DFT results

magnesium germanium nitride (MgGeN2) (space group I-42d, No. 122), (110) facet, 10.0 Å film / PBEsol / surface energy 1.9 J/m^2
Ti2V4W3(11-20) (space group P-3m1, No. 164), 8.7 Å film / MACE-MPA-0 (machine-learned potential) / surface energy 2.4 J/m^2
Au3Ag4In5 (space group Cm, No. 8), cadmium incorporated on the indium sublattice (next to 4 Ag, 2 Au and 3 In), 1 in 15 / r2SCAN / DOS near EF (about ±0.4 eV) 0.263 states/eV per atom
WRh5 (space group Amm2), (010) surface, 5.4 Å film / r2SCAN / surface energy 2.9 J/m^2
Rb2TiF5 (space group P4/mmm), Br substituting for F (2-fold site), 1 in 20 / SevenNet-l3i5 (machine-learned potential) / ΔE_sub 2.9 eV
nickel monosilicide (NiSi) (space group Pmmn, No. 59), (100) facet, 8.8 Å film / LDA (remark: doubtful: it includes the strain energy of another functional's geometry) / surface energy 1.9 J/m^2
ordered PtSe0.5S0.5 (space group P42, No. 77) / HSE06 / E_form -0.5 eV/atom
germanium (Ge) (space group P43212, No. 96), (100) facet, 5.9 Å film, hydrogen-capped / LAK / VBM depth below vacuum 5.4 eV
molybdenum(IV) telluride (MoTe2), niobium incorporated on the molybdenum sublattice in a sheet, 1 in 12 / LDA (remark: doubtful: it includes the strain energy of another functional's geometry) / ΔE_sub -0.3 eV
IrPdSi2(110) (space group Pmc21, No. 26), 9.0 Å film / HSE06 / WF 4.5 eV
SrCuGe (space group P4/nmm), neutral Sr-on-Cu antisite, 24-atom cell, from the pure elements / PET-OMat-S (machine-learned potential) / E_form 1.7 eV
Sc2ZrIn(100) (space group I4/mmm, No. 139), 10.9 Å film / MACE-MPA-0 (machine-learned potential) / surface energy 1.3 J/m^2
potassium metaniobate (KNbO3) (space group P4mm, No. 99), calcium incorporated on the potassium sublattice, 25% Ca / HSE06 (remark: doubtful) / M_tot per cell 0.000 μB / maximum local spin moment 0.000 μB
ZrPt6Zn5 (space group C2/m, No. 12) / r2SCAN / DOS near EF (about ±0.4 eV) 0.238 states/eV per atom
RuCoCuAl (space group F-43m, No. 216) / MACE-MPA-0 (machine-learned potential) / arithmetic mean of the Voigt and Reuss shear moduli 68.69 GPa / Young's modulus E in the Hill approximation 182.6 GPa / elastic constant C11 222.0 GPa / elastic constant C12 156.5 GPa / elastic constant C44 112.2 GPa / Poisson's ratio (Hill) 0.329
Na3Ba3AsSb2 (space group P-62m, No. 189) / revTPSS (remark: doubtful: it includes the strain energy of another functional's geometry) / E_form -0.9 eV/atom
Rh7Ga (space group Fm-3m, No. 225), neutral rhodium monovacancy (next to 12 Rh), 32-atom cell, Ga-rich / r2SCAN / E_form 2.0 eV
ScPd2Cu(100) (space group I4/mmm, No. 139), 4.0 Å film / HSE06 (remark: doubtful: it includes the strain energy of another functional's geometry) / surface energy 1.6 J/m^2
europium hydride bromide (EuHBr) (space group P4/nmm, No. 129), sodium incorporated on the europium sublattice, 25% Na / HISS / calculated maximum gap around the Fermi energy 2.658 eV / calculated energy separation between the highest filled and lowest empty states 0.132 eV / M_tot per cell 20 μB / maximum local spin moment 6.721 μB
Si2CN4 (space group Aea2, No. 41), nickel incorporated on the silicon sublattice, 25% Ni / r2SCAN / M_tot per cell 4 μB / maximum local spin moment 1.844 μB
BaPt2Zn4, (100)-oriented slab, about 8 Å thick (on the ordered crystal's own axes) / GAM / DOS near EF (about ±0.2 eV) 0.391 states/eV per atom
PbSnS2 (space group R-3m, No. 166), indium incorporated on the tin sublattice, 1 in 7 / r2SCAN / ΔE_sub 0.0 eV
MnCo3B2(110) (space group Fmm2, No. 42), 7.2 Å film / HSE06 / WF 4.2 eV
ThIrBi(110) (space group F-43m, No. 216), 9.6 Å film / HISS / calculated E_gap 0.5 eV